Calculated properties

compound & space group & system & theory & remark & ΔE$_f$ [eV] \\
\hline
hexagonal Nb$_3$CN$_2$ & P-6m2 & neutral N vacancy, 24-atom supercell, referenced to the pure elements & GGA-PBE & - & 3.68 \\
A15 Cr$_3$Si & - & neutral Si vacancy, 32-atom simulation cell, Si-rich chemical potentials & GGA-PBEsol & - & 4.18 \\
triclinic In$_5$GaP$_4$As$_2$ & P1 & neutral native P interstitial, 24-atom supercell, referenced to the pure elements & GGA-PBE & doubtful: it includes the strain energy of another functional's geometry & 2.96 \\
ferroelectric orthorhombic HfO$_2$ & - & neutral Hf vacancy, 24-atom simulation cell, O-rich chemical potentials & SevenNet-0+D3(BJ) (machine-learned potential) & - & 5.27 \\
cubic Rb$_2$SbCl$_6$ & Fm-3m & neutral interstitial O atom, 36-atom supercell, referenced to the pure elements & LDA & doubtful: it includes the strain energy of another functional's geometry & -0.39 \\
wurtzite SiC & - & neutral Si vacancy, 48-atom simulation cell, Si-rich chemical potentials & r²SCAN & doubtful: the cell isn't fully relaxed & 7.74 \\
hexagonal tantalum tungsten sulfide TaWS$_4$ & P-6m2 & neutral W vacancy, 24-atom supercell, referenced to the pure elements & LDA & doubtful: it includes the strain energy of another functional's geometry & 6.52 \\
LiGaSSe & P3m1 & neutral Li vacancy, 36-atom cell, from the pure elements & GGA-PBE & - & 2.39 \\
rhombohedral Hf$_4$CN$_3$ & R-3m & neutral N vacancy (site 1 of 2), 32-atom supercell, referenced to the pure elements & GGA-PBEsol & - & 3.50 \\
trigonal palladium nickel silicide PdNiSi & P31m & neutral Si vacancy (next to 6 Ni and 3 Pd), 27-atom supercell, referenced to the pure elements & r²SCAN & doubtful: it includes the strain energy of another functional's geometry & 3.75 \\
GeSi2N4 & P21/m & neutral N interstitial, 28-atom cell, from the pure elements & GGA-PBEsol & - & 4.84 \\
InAlPSb & P3m1 & neutral Sb vacancy, 36-atom cell, from the pure elements & PW91 & doubtful: it includes the strain energy of another functional's geometry & 2.78 \\
rhombohedral gallium phosphide GaP & R-3m & neutral Ga vacancy, 28-atom simulation cell, Ga-rich chemical potentials & GGA-PBE & doubtful: it includes the strain energy of another functional's geometry & 2.64 \\
orthorhombic Ga$_5$BAs$_6$ & Pmm2 & neutral Ga vacancy (site 2 of 3), 24-atom supercell, referenced to the pure elements & PBE+D3 & doubtful: it includes the strain energy of another functional's geometry & 2.74 \\
MgScGaO4 & R3m & neutral Sc vacancy, 28-atom cell, from the pure elements & r²SCAN & - & 14.26 \\
β-SrSi$_2$ & I4$_1$/amd & neutral interstitial O atom, 30-atom simulation cell, Sr-rich chemical potentials & PW91 & doubtful: it includes the strain energy of another functional's geometry & -3.29 \\